At the SevenNet-l3i5 (machine-learned potential) level, MgBe2Zn2S5 (R3m) (-3% biaxial strain in the (10-10) plane, other dimensions held) shows a strain-induced change in total energy of 20.21 meV per atom and a mean in-plane stress σ$_{∥}$ (positive = tensile) of -6.223 GPa.
At the PET-OMat-S (machine-learned potential) level, GeSn$_{11}$ (P31m, no. 157) (+1.5% shear strain between [0001] and [1-100]) shows a strain-induced change in total energy of 0.449 meV per atom and a shearing stress (τ) of 0.281 GPa.
According to r2SCAN, In$_{2}$Si$_{2}$O$_{7}$ (P2$_{1}$/m, no. 11) (+1.5% uniaxial strain along [100]) has a strain-induced change in total energy of 1.089 meV per atom and a σ$_{uniaxial}$ (tensile > 0) of 2.140 GPa.
According to PBEsol, Cs2H2Te (C2/c) (+2% biaxial strain in the (010) plane, other dimensions held) has a strain-induced change in total energy of 1.815 meV per atom and a mean in-plane stress σ$_{∥}$ (positive = tensile) of 0.471 GPa.
At the MACE-MPA-0 (machine-learned potential) level, tetragonal Mo$_{2}$B (I4/mcm, no. 140) (+3% biaxial strain in the (100) plane) shows a strain-induced change in total energy of 30.28 meV per atom and a mean in-plane stress σ$_{∥}$ (positive = tensile) of 12.59 GPa.
According to PBEsol, monoclinic Pb4Cd2TeSSe4 (C2) (+1.6% (100) biaxial strain) has a strain-induced change in total energy of 2.789 meV per atom and a mean in-plane stress σ$_{∥}$ (positive = tensile) of 1.077 GPa.
At the r2SCAN level, Sn$_{3}$SeTe$_{2}$ (C2/c, no. 15) (-2.4% biaxial strain in the (001) plane, other dimensions held) shows a strain-induced change in total energy of 11.81 meV per atom and a mean in-plane stress σ$_{∥}$ (positive = tensile) of -2.599 GPa.
According to rev-vdW-DF2, Nb$_{2}$MoTe$_{6}$ (C2/m, no. 12) (+1% biaxial strain in the (100) plane, other dimensions held) has a strain-induced change in total energy of 1.300 meV per atom and a mean in-plane stress σ$_{∥}$ (positive = tensile) of 0.947 GPa.
At the PET-OMat-S (machine-learned potential) level, TiCo$_{4}$Ge$_{3}$ (I4/mmm, no. 139) (+2.4% biaxial strain in the (001) plane, other dimensions held) shows a strain-induced change in total energy of 13.97 meV per atom and a mean in-plane stress σ$_{∥}$ (positive = tensile) of 7.203 GPa.
According to r2SCAN-L, In$_{2}$Al$_{5}$Sb$_{6}$As (R3m, no. 160) (-1.5% biaxial strain in the (0001) plane) has a strain-induced change in total energy of 4.933 meV per atom and a mean in-plane stress σ$_{∥}$ (positive = tensile) of -1.733 GPa.
At the rev-vdW-DF2 level, TiSn$_{3}$S$_{8}$ (P3m1, no. 156) (-2% uniaxial strain along [1-100]) shows a strain-induced change in total energy of 3.372 meV per atom and a σ$_{uniaxial}$ (tensile > 0) of -2.407 GPa.
According to MACE-MPA-0 (machine-learned potential), SmAg2Ge2 (I4/mmm) (+2% biaxial strain in the (001) plane, other dimensions held) has a strain-induced change in total energy of 8.588 meV per atom and a mean in-plane stress σ$_{∥}$ (positive = tensile) of 3.201 GPa.